DFT results

ScVSe2Te2 (P-6m2) | DFT-LDA | electronic DOS in a window of about ±0.4 eV centered on the Fermi energy 0.606 states/eV per atom | spin polarization near E_F -11.21 % | maximum spin magnetic moment on a single atom 1.001 Bohr magnetons
β-MgPd3 (Pm-3m), cerium replacing magnesium, 11.1% Ce | r²SCAN+SOC | electronic DOS in a window of about ±0.4 eV centered on the Fermi energy 0.760 states/eV per atom
GaAl7 (Cmmm), neutral antisite gallium on the aluminum sublattice (next to 12 Al), 32-atom cell | GGA-PBEsol | electronic DOS in a window of about ±0.4 eV centered on the Fermi energy 0.389 states/eV per atom
IrCuAl4 (I422), nickel replacing copper, 1 in 4 | GGA-PBE | electronic DOS in a window of about ±0.4 eV centered on the Fermi energy 0.422 states/eV per atom
CoNi3Si8 (Pm-3m) | GGA-PBEsol | electronic DOS in a window of about ±0.4 eV centered on the Fermi energy 0.196 states/eV per atom
Mg6SnAs (Amm2) | DFT-LDA | electronic DOS in a window of about ±0.4 eV centered on the Fermi energy 0.358 states/eV per atom
AlIn (R-3m) | rSCAN (remark: doubtful: the k-mesh, or the interpolation on it, may be too coarse) | electronic DOS in a window of about ±0.4 eV centered on the Fermi energy 0.305 states/eV per atom
Fe7Co (Im-3m) | optB86b-vdW | electronic DOS in a window of about ±0.4 eV centered on the Fermi energy 0.817 states/eV per atom | spin polarization near E_F 11.92 % | maximum spin magnetic moment on a single atom 2.427 Bohr magnetons